amorphous TiO2 with 4.1 OH per nm², reaction OH* + BuPO3H2 → O2P(OH)Bu* + H2O (BuPO3H2 = butylphosphonic acid), 1.46 nm² cell, gas at 10 Pa / transition-state theory on optB88-vdW//r²SCAN+rVV10 (remark: r2SCAN+rVV10 missed its lab check on sticking probabilities; an upper limit; no saddle was found; one patch of a glass that a learned potential made; other bonds change too; the path is probably at a poor site; with estimated vibrations) / log10 of the net turnover frequency in s⁻¹ at 150 °C, neglecting competing reactions: 4.3 / log10 of the net turnover frequency in s⁻¹ at 250 °C, neglecting competing reactions: 4.3 / log10 of the net turnover frequency in s⁻¹ at 350 °C, neglecting competing reactions: 4.3 / log10 of the net turnover frequency in s⁻¹ at 450 °C, neglecting competing reactions: 4.2
clean copper (111) surface, reaction [C2H5S]* + HfCp(NMe2)3 → NMe2* + [C2H5S]Hf(C5H5)(NMe2)2 (HfCp(NMe2)3 = (cyclopentadienyl)tris(dimethylamido)hafnium) at a full inhibitor layer of ethanethiol (bound by EtSH → C2H5S* + ½ H2; 6.1 per nm²), less one molecule per cell,, 1.48 nm² supercell, gas pressure 10 Pa / transition-state theory on rev-vdW-DF2//r²SCAN+rVV10 (remark: not checked against measurements; from a constrained structure, not a true saddle; the separated products may be too high; with estimated vibrations) / log10 of the net turnover frequency in s⁻¹ at 150 °C, neglecting competing reactions: -28.6 / log10 of the net turnover frequency in s⁻¹ at 250 °C, neglecting competing reactions: -23.7 / log10 of the net turnover frequency in s⁻¹ at 350 °C, neglecting competing reactions: -20.3
clean tungsten (110) surface, reaction Mo(C6H6)2 → C12H11Mo* + H* (by C-H scission) at a full inhibitor layer of bis(dimethylamino)dimethylsilane (bound by SiMe2(NMe2)2 → SiC4H12N* + C2H6N*; 1.3 per nm²), 1.48 nm² supercell, gas pressure 10 Pa / transition-state theory on optB88-vdW//r²SCAN+rVV10 (remark: not checked against measurements; a structure isn't fully relaxed; assumes that the H is carried off; the inhibitors move aside, over an unknown barrier; with estimated vibrations) / log10 of the net turnover frequency in s⁻¹ at 150 °C, neglecting competing reactions: -3.5 / log10 of the net turnover frequency in s⁻¹ at 250 °C, neglecting competing reactions: -2.9 / log10 of the net turnover frequency in s⁻¹ at 350 °C, neglecting competing reactions: -2.5
bare Ru(0001), reaction RuO4 → RuO3* + O* at a full inhibitor layer of trimethylamine (bound by NMe3 → C3H8N* + ½ H2; 3.2 per nm²), 1.57 nm² cell, gas at 10 Pa / transition-state theory on r²SCAN+rVV10 (remark: not checked against measurements; from a constrained structure, not a true saddle; with estimated vibrations) / log10 of the net turnover frequency in s⁻¹ at 150 °C, neglecting competing reactions: 4.3 / log10 of the net turnover frequency in s⁻¹ at 250 °C, neglecting competing reactions: 4.2 / log10 of the net turnover frequency in s⁻¹ at 350 °C, neglecting competing reactions: 4.2